With r²SCAN, we obtain for YPd$_{4}$Cu$_{3}$ (P4/mmm) an interband imaginary permittivity ε″ at 0.5 eV of 69, an interband imaginary permittivity ε″ at 0.75 eV of 34, an interband imaginary permittivity ε″ at 1 eV of 19, an interband imaginary permittivity ε″ at 1.25 eV of 15, an interband imaginary permittivity ε″ at 1.5 eV of 22 and an interband imaginary permittivity ε″ at 2 eV of 26.